Calculated properties

| compound | space group | method | volume per atom [Å3/atom] |
|---|---|---|---|
| LiPaAsO | P4/nmm | r²SCAN | 16.7 |
| CaSnSe2 | P4/nmm | r2SCAN+rVV10 | 26.5 |
| CsK2LiBr4 | Cmcm | r2SCAN+rVV10 | 35.0 |
| IrIn2Sn | Cmcm | r²SCAN | 21.2 |
| Rb2Cu2PuS4 | C2/m | r²SCAN | 23.6 |
| CuPuBr6 | C2/m | r2SCAN+rVV10 | 30.3 |
| SrBeGe2O6 | C2/c | r²SCAN | 13.1 |
| Y3Rh2 | R-3 | r²SCAN | 23.4 |